Computed values

crystal  space group  case  theory  remark  ΔEf [eV per atom]  experiment
Ag7Al  Fmmm  -  OFR2  -  -0.03  -
PtHfSe2Te2  P-3m1  -  RPA@r2SCAN  -  -0.64  -
Ga6Te2Se3S  P3m1  -  SevenNet-0+D3(BJ) (machine-learned potential)  -  -0.48  -
NbMn2CoO6  P1  -  DFT-HSE06  doubtful: it includes the strain energy of another functional's geometry  -2.08  -
PbSi2C2  R3m  -  DFT (LDA)  doubtful: it includes the strain energy of another functional's geometry  0.52  -
SnMo2Ge  R3m  -  PET-OMat-S (machine-learned potential)  -  0.27  -
GaAlNSb  P3m1  -  DFT-PBEsol  -  -0.15  -
rock-salt SnS  Fm-3m  -  revTPSS  -  -0.47  SnS (Pnma): formation enthalpy -100 kJ/mol, or -0.518 eV/atom (298 K)
MoTi3Si2  P-3m1  -  PET-OMat-S (machine-learned potential)  -  -0.56  -
PbPd7  Fm-3m  -  DFT-HSE06  -  -0.27  -
AlRh7  Fm-3m  -  PET-MAD-S 1.6 (machine-learned potential)  -  -0.28  -
TaZrMg2N4  Imma  Imma order with 62% unlike pairs  DFT-PBEsol  -  -1.33  -
In2ZnCu2S5  Cm  -  MACE-MPA-0+D3(BJ) (machine-learned potential)  -  -0.60  -
Bi2CdS4  R-3m  -  HSE06+D3(BJ)  -  -0.55  -
AlCrHf4N2  P-6m2  -  DFT-PBEsol  doubtful  -0.91  -
AsOF  Pnma  -  HSE06+D3(BJ)  -  -1.59  -